Bi1 F1 Se2 Sr1, Si atom occupying a Bi lattice site (SiBi) in a sheet, 1-in-4 replacement by HISS (remark: doubtful) -> net μ_spin per cell 0.500 μB, maximum local spin moment 0.142 μB
K2Li2ZrTe4 (space group C222), V substituting for Zr, 1 in 4 by HISS -> net μ_spin per cell 1 μB, maximum local spin moment 1.604 μB
germanium disulphide (GeS2) (space group Fdd2), Br atom occupying a S lattice site (BrS) (site 1 of 3), 1-in-24 replacement by r2SCAN+rVV10 -> net μ_spin per cell 1 μB, maximum local spin moment 0.220 μB
Cu1 F1 Sr1 Te1 (space group P4/nmm), Y atom occupying a Sr lattice site (YSr), 25% Y substitution by MGGAC -> net μ_spin per cell 0.993 μB, maximum local spin moment 0.362 μB
Fr1 Li1 O4 W1 (space group I-4), neutral Li vacancy (VLi), cell size N_atoms = 28 by DFT-PBEsol -> net μ_spin per cell 1 μB, maximum local spin moment 0.071 μB
Br2 Cl2 Re1 (space group Immm), neutral Br interstitial (Br_i), cell size N_atoms = 30 by r2SCAN+rVV10 -> net μ_spin per cell 1 μB, maximum local spin moment 1.180 μB
delafossite copper indium oxide, Ti atom occupying a Cu lattice site (TiCu), 1-in-7 replacement by DFT (r2SCAN) (remark: doubtful: the moment doesn't fit the electron count, so bands are partly filled on this k-mesh) -> net μ_spin per cell 2.333 μB, maximum local spin moment 1.124 μB
Ag3 Nb1 S4 (space group P-43m), Zn atom occupying an Ag lattice site (ZnAg), 1-in-12 replacement by Hartree-Fock -> net μ_spin per cell 1 μB, maximum local spin moment 0.432 μB